Computed values

Formula, Space group, System, Functional, Remark, Result
YCu₄, "I4/mmm, no. 139", "(001) facet, slab thickness = 6.7 Å", r²SCAN+D3(BJ)-ATM, -, γ_surf 1.47 J m-2
Sr₃Au₂Sn, "P4/mmm, no. 123", "(110) facet, slab thickness = 8.0 Å", DFT-PBEsol, -, γ_surf 0.59 J m-2
RhAu₈, "I4/mmm, no. 139", "(001) facet, slab thickness = 8.1 Å", DFT (r2SCAN), -, γ_surf 1.21 J m-2
WPtNi, "I4mm, no. 107", -, DFT (r2SCAN), -, volume 13.8 Å^3/atom
Ta₂WN₃, "P3, no. 143", "W-site Ti, on 1 of 6 sublattice sites", r²SCAN+SOC, -, DOS within ~0.4 eV of EF 0.303 states/eV per atom
Ge₂As₂Te₅, "P-3m1, no. 164", "Ge-site Mo, on 1 of 8 sublattice sites", rVV10, "doubtful: the moment doesn't fit the electron count, so bands are partly filled on this k-mesh", total magnetic moment per cell 3.178 μ_B; largest on-site spin moment 2.207 μ_B
Cs₂Rb₂TeSe, "Imma, no. 74", -, r²SCAN+D3(BJ), doubtful: it includes the strain energy of another functional's geometry, ΔH_mix relative to CsRbTe (P4/nmm) and CsRbSe (P4/nmm) 5.501 meV atom⁻¹
vanadyl difluoride, "P2₁/c, no. 14", -, r²SCAN0, doubtful, calculated widest band gap in the vicinity of the Fermi level 4.440 eV
Pb₂CdS₃, "P-3m1, no. 164", "neutral Cd monovacancy, supercell size: 24 atoms", vdW-DF-cx, -, calculated widest band gap in the vicinity of the Fermi level 0.636 eV; calculated energy gap between occupied and unoccupied states 0.000 eV
Cu₂SnBr₆, -, two-dimensional crystal, DFT (r2SCAN), -, EA 5.39 eV
MgPdAu₆, "Fmmm, no. 69", "(110) facet, slab thickness = 9.3 Å", PET-OMAD-S (machine-learned potential), -, γ_surf 1.03 J m-2
HoNi₄Au, "F-43m, no. 216", "Ni-site Fe, dopant: Fe, 25%", DFT-PBEsol, -, largest on-site spin moment 3.712 μ_B
α-aluminium oxide, "R-3c, no. 167", "Al-site Mn, on 1 of 16 sublattice sites", DFT-PBEsol, -, total magnetic moment per cell 4 μ_B; largest on-site spin moment 3.580 μ_B
In3PAs2, P-3m1, "(10-10) surface, 6.8 Å film", MS-B86bl, doubtful, DOS within ~0.2 eV of EF 0.309 states/eV per atom
La2BiO2, I4/mmm, "C substituting for O, 1 in 10", DFT (LDA), doubtful, DOS within ~0.4 eV of EF 0.368 states/eV per atom
TaRh₂Zn, "I4/mmm, no. 139", "Zn-site Hg, on 1 of 8 sublattice sites", hybrid DFT (HSE06), doubtful: it includes the strain energy of another functional's geometry, substitution energy E_sub 1.33 eV